- monoclinic PdNi2Sn4 (110) surface (space group C2/m, No. 12), 7.8 Å thick film: DFT-r2SCAN work function 4.62 eV
- monoclinic CdSiPAs (space group Cc, No. 9): DFT-HSE06 lattice constant a 8.211 Å, lattice constant b 8.212 Å, lattice constant c 6.700 Å, density 4.535 g/cm³, mean distance to the nearest neighbour 2.361 Å, β of the conventional cell 127.0 °
- trigonal AgCuAl4 (space group P3m1, No. 156), neutral Al-on-Cu antisite defect (AlCu), cell size N_atoms = 24: DFT-HSE06 density of states within about 0.4 eV of the Fermi level 0.246 states/eV per atom
- rhombohedral ordered BaSe0.5Te0.5 (space group R-3m, No. 166), Sb-on-Te substitution (SbTe), 1/7 substitution: DFT-r2SCAN calculated widest gap near the Fermi level 1.362 eV, calculated gap between filled and empty levels 0.000 eV
- Y5Pd4In (space group P4/mmm), (110) surface, 7.4 Å film: r²SCAN+SOC work function 3.38 eV
- CsInVCl6 (space group P312), neutral Cl vacancy, 27-atom cell: DFT-HSE06 (remark: not the ground state) calculated widest gap near the Fermi level 1.674 eV, calculated gap between filled and empty levels 0.684 eV, net spin moment of the cell 8 μB, largest spin moment on one atom 2.481 μB
- tetragonal Y2TaPt9 (space group P4/mmm, No. 123), neutral Ta-on-Pt antisite defect (TaPt) (site 4 of 4), cell size N_atoms = 24: DFT-r2SCAN mean outward shift of the defect site's first shell of neighbours 0.005 Å, largest shift of a host atom 0.129 Å
- orthorhombic Mg3Au2In (110) surface (space group Pmc21, No. 26), 4.0 Å thick film: DFT-PBEsol surface energy 0.89 J/m2
- MoO2, thin (111)-oriented layer, roughly 8 angstroms thick: MGGAC ionization energy 5.55 eV
- MgCdS2 (space group R3m), (11-20) surface, 4.1 Å film: HISS electron affinity 3.15 eV
- tetragonal Cu2ZnSnS4 (space group I-4, No. 82), Ge-on-Zn substitution (GeZn), 1/4 substitution: evGW0@r²SCAN (remark: doubtful: the step to a band edge, which was taken from another method's bands, may not hold here) calculated widest gap near the Fermi level 0.500 eV, calculated gap between filled and empty levels 0.500 eV
- tetragonal ZrPt7Ge2 (100) surface (space group I4/mmm, No. 139), 8.0 Å thick film: DFT-PBEsol work function 4.97 eV